Simulation summary

Task: estimate the r2SCAN+rVV10 result for Ge2TeSe in Pm.
Answer: Bader partial charge averaged over Ge sites 0.54 e, Bader partial charge averaged over Te sites -0.39 e and Bader partial charge averaged over Se sites -0.68 e

Task: estimate the r2SCAN meta-GGA result for NiCr₃B₃ in Cmcm.
Answer: Bader partial charge averaged over Cr sites 0.90 e, Bader partial charge averaged over Ni sites -0.39 e and Bader partial charge averaged over B sites -0.77 e